When Rh replacing W in huanzalaite (magnesium tungstate) (1 of 8 replaced) is calculated with optB86b-vdW (remark: doubtful: it includes the strain energy of another functional's geometry), the energy of substitution is 7.85 eV. We ran PET-MAD-S 1.6 (machine-learned potential) on Zr substituting for Lu in LuPo (Fm-3m) (1 in 16) and found that its energy of substitution is 0.96 eV. We ran MACE-MPA-0 (machine-learned potential) on Si replacing Ga in gallium(III) telluride (I41md) (1 of 12 replaced) and found that its energy of substitution is 0.92 eV. When Sr replacing Ca (site 1 of 2) in AgCa2O6Ru (R3) (1 of 14 replaced) is calculated with PBEsol (remark: doubtful: it includes the strain energy of another functional's geometry), the energy of substitution is 0.10 eV. We ran LDA on Nb replacing Zr in AlC2Ta2Zr (P63/mmc) (1 of 8 replaced) (remark: doubtful: it includes the strain energy of another functional's geometry) and found that its energy of substitution is 0.61 eV. We ran PBEsol on Pb replacing Eu in EuKO3Pd (C2/m) (1 of 6 replaced) and found that its energy of substitution is 5.29 eV. We ran TPSS on C replacing P in B4N3P (Amm2) (1 of 8 replaced) (remark: doubtful: it includes the strain energy of another functional's geometry) and found that its energy of substitution is -3.03 eV. We ran r2SCAN-L on Be substituting for Pd in pyrite-type PdN2 (Pa-3) (1 in 8) (remark: doubtful) and found that its energy of substitution is 0.04 eV.